Computed values

Si7C (P-43m), +5.4% shear strain between [110] and [001]
functional: GFN1-xTB (tight binding)
DOS near EF (about ±0.2 eV): 0.164 states/eV per atom
E_strained − E_unstrained: 11.45 meV per atom
shear stress σs: 3.513 GPa

Hf2MoN4Zr (P3m1)
functional: revPBE
DOS near EF (about ±0.2 eV): 0.387 states/eV per atom